compound & symmetry & method & theoretical energy gap [eV] \\
\hline
CaNiMnO4 & Pmc21 & r2SCAN+U & 0.9 \\
AsLa$_{3}$Te$_{3}$ & P2$_{1}$3 & DFT-r2SCAN & 1.1 \\